Calculated properties

formula  symmetry  system  functional  remark  result
ordered Ba0.75Sr0.25  -  (001) surface slab, film thickness ~14 Å, {110}-oriented with respect to the parent cubic axes, Ca in place of the outermost Ba  DFT (r2SCAN)  -  electronic density of states near the Fermi level (within about 0.2 eV) 1.322 states/eV per atom
niobium gallium carbide MAX phase (11-20)  P6_3/mmc  film 6.2 angstroms in thickness  optPBE-vdW  doubtful  electronic density of states near the Fermi level (within about 0.2 eV) 0.676 states/eV per atom
V4MoIr5 (110)  P4/mmm  film 7.7 angstroms in thickness  DFT (PBEsol)  -  electronic density of states near the Fermi level (within about 0.2 eV) 1.187 states/eV per atom
YSc5S6 (010)  C2/m  film 16.5 angstroms in thickness  DFT (LDA)  -  electronic density of states near the Fermi level (within about 0.2 eV) 0.489 states/eV per atom
Hf5In (10-10)  P-62m  film 18.8 angstroms in thickness  DFT (r2SCAN)  -  electronic density of states near the Fermi level (within about 0.2 eV) 0.849 states/eV per atom
ordered BaZnSi0.5Sn0.5  P-6m2  -  DFT (PBEsol)  -  electronic density of states near the Fermi level (within about 0.2 eV) 0.329 states/eV per atom; G_Hill 27.88 GPa; aggregate Young's modulus Y (VRH) 69.14 GPa; second-order elastic constant C11 89.77 GPa; second-order elastic constant C12 29.85 GPa; second-order elastic constant C13 26.02 GPa
Ta3Al  Cmcm  -  r2SCAN+rVV10+SOC  -  electronic density of states near the Fermi level (within about 0.2 eV) 0.467 states/eV per atom
CaCuP2  -  (100) film, about 10 Å thick (on the ordered crystal's own axes)  TASK  doubtful  electronic density of states near the Fermi level (within about 0.2 eV) 0.320 states/eV per atom
L21 ScPd2In  -  -  DFT (r2SCAN)  -  electronic density of states near the Fermi level (within about 0.2 eV) 0.469 states/eV per atom; ⟨v_F⟩ 6.788 10⁵ m/s
CeCoGe3 (100)  I4mm  film 10.6 angstroms in thickness  DFT (PBEsol)  doubtful  electronic density of states near the Fermi level (within about 0.2 eV) 1.523 states/eV per atom
TaWMo4Al2 (11-20)  R-3m  film 8.9 angstroms in thickness  DFT (PBEsol)  -  electronic density of states near the Fermi level (within about 0.2 eV) 0.974 states/eV per atom
YbCuAs2 (100)  P4/nmm  film 3.9 angstroms in thickness  HSEsol  -  electronic density of states near the Fermi level (within about 0.2 eV) 0.225 states/eV per atom
Cr2InCl6 (11-20)  P-31m  film 12.4 angstroms in thickness  DFT (PBEsol)  -  electronic density of states near the Fermi level (within about 0.2 eV) 0.417 states/eV per atom; near-E_F spin polarization 100 %; largest on-site spin moment 3.244 Bohr magnetons
LaPtRhGe2 (100)  P4/nmm  film 4.3 angstroms in thickness  DFT (PBEsol)  doubtful  electronic density of states near the Fermi level (within about 0.2 eV) 0.685 states/eV per atom
Mg2La3Pt2AuIn (010)  Amm2  film 13.2 angstroms in thickness  AM05  -  electronic density of states near the Fermi level (within about 0.2 eV) 0.803 states/eV per atom
TiTaAl2C4 (010)  C2/m  film 7.7 angstroms in thickness  DFT (r2SCAN)  -  electronic density of states near the Fermi level (within about 0.2 eV) 0.259 states/eV per atom
RuNi2Cu (11-20)  P-6m2  film 6.4 angstroms in thickness  DFT (PBEsol)  -  electronic density of states near the Fermi level (within about 0.2 eV) 1.577 states/eV per atom
AgCu2Sn4  -  (10-11) surface slab, thickness t ≈ 7 Å (ordered-cell indices), In substitution at the outermost Sn sites  DFT (LDA)  doubtful  electronic density of states near the Fermi level (within about 0.2 eV) 0.526 states/eV per atom
CaHfIr (100)  P4/nmm  film 4.5 angstroms in thickness  DFT (r2SCAN)  doubtful  electronic density of states near the Fermi level (within about 0.2 eV) 0.781 states/eV per atom
tetragonal cerium dicarbide (110)  I4/mmm  film 7.9 angstroms in thickness  DFT (PBEsol)  doubtful: the average over energy may be far from the value at the Fermi level itself, and can even change the other way  electronic density of states near the Fermi level (within about 0.2 eV) 1.761 states/eV per atom
LaIrAs2  -  (11-20) surface slab, roughly 10 angstroms thick, using the ordered phase's crystallographic axes  DFT (r2SCAN)  -  electronic density of states near the Fermi level (within about 0.2 eV) 0.430 states/eV per atom
ordered Ta0.5Nb0.5W2  P-3m1  -  r2SCAN+D3(BJ)  -  electronic density of states near the Fermi level (within about 0.2 eV) 0.417 states/eV per atom
Co3Pt2Ni4 (110)  C2/m  film 9.7 angstroms in thickness  DFT (PBEsol)  -  electronic density of states near the Fermi level (within about 0.2 eV) 1.312 states/eV per atom; near-E_F spin polarization -72.57 %; largest on-site spin moment 2.005 Bohr magnetons
In6GaBi2  -  (001) surface slab, thickness t ≈ 8 Å (ordered-cell indices), Hg substitution at the outermost In sites  DFT (r2SCAN)  doubtful  electronic density of states near the Fermi level (within about 0.2 eV) 0.456 states/eV per atom